First-principles data

| compound | symmetry | case | functional | remark | substitution energy [eV] |
|---|---|---|---|---|---|
| cubic Y4Sb3Bi | #221 | Te incorporated on the Bi sublattice (Te_Bi), 1 in 4 | r²SCAN+D3(BJ)-ATM | doubtful | -1.29 |
| rhombohedral intermetallic Ba2Mg3Al | #166 | Sn incorporated on the Al sublattice (Sn_Al), 1 in 4 | r²SCAN | - | -1.27 |
| La2CoZnBi | P4/mmm | Au substituting for Zn, 1 in 6 | r²SCAN | doubtful: it includes the strain energy of another functional's geometry | 0.10 |
| Ta3W3Mo | Cm | Re substituting for W (site 1 of 3), 1 in 12 | SG4 | doubtful: it includes the strain energy of another functional's geometry | -0.32 |
| rock salt TaC | - | Ga incorporated on the Ta sublattice (Ga_Ta), 1 in 27 | HSE | - | 3.81 |
| CuAl5 | P-3m1 | Ge substituting for Al (site 3 of 3), 1 in 20 | DFT-LDA | doubtful: it includes the strain energy of another functional's geometry | 0.38 |
| tetragonal intermetallic WZnAl2 | #119 | Mo incorporated on the W sublattice (Mo_W), 1 in 9 | r²SCAN | - | -0.73 |
| trigonal MgZnMo2N4 (magnesium zinc molybdenum nitride) | #164 | P incorporated on the N sublattice (P_N) (next to 3 Mg and 3 Mo), 1 in 16 | optB88-vdW | doubtful: it includes the strain energy of another functional's geometry | 3.41 |
| gamma-CuMoO4 | P-1 | Ag substituting for Cu (site 2 of 3), 1 in 6 | r²SCAN+rVV10 | doubtful: it includes the strain energy of another functional's geometry | 1.97 |
| hexagonal ScInS2 (scandium indium sulfide) | #194 | P incorporated on the S sublattice (P_S), 1 in 16 | r²SCAN+D3(BJ) | doubtful: the cells may differ in a second way, such as a distortion that only some of them made, so their differences needn't come from the stated change | 2.32 |
| monoclinic Cd3Zn3S2Se4 | #8 | Hg incorporated on the Zn sublattice (Hg_Zn) (site 2 of 3), 1 in 9 | DFT-LDA | doubtful: it includes the strain energy of another functional's geometry | 1.08 |
| HfZrCu6 | Pmm2 | Fe substituting for Cu (site 3 of 4), 1 in 24 | optB88-vdW | doubtful: it includes the strain energy of another functional's geometry | 0.46 |
| monoclinic Lu4B3C4 | #10 | N incorporated on the C sublattice (N_C) (site 2 of 2), 1 in 16 | GGA-PBEsol | - | -2.58 |
| monoclinic PbSnSSe | #8 | Br incorporated on the S sublattice (Br_S) (site 1 of 2), 1 in 9 | GGA-PBEsol | doubtful | 0.00 |
| MoO3-II | P21/m | Cr substituting for Mo, 1 in 8 | r²SCAN | doubtful: it includes the strain energy of another functional's geometry | 2.15 |
| ScAg2Sb | P4/mmm | Ta substituting for Sc, 1 in 8 | r²SCAN-L | doubtful: it includes the strain energy of another functional's geometry | 2.72 |